DFT results

compound & method & remark & substitution energy (Zr taken from solid Zr, Mo returned to solid Mo) [eV] \\
\hline
Zr substituting for one Mo atom at a depth of 4.6 Å in Si-terminated hexagonal MoSi$_2$(10$\bar{1}$1) & BEEF-vdW on rescaled rev-vdW-DF2 geometries & the same calculation in rev-vdW-DF2 missed its lab check on pure metals & 0.26 \\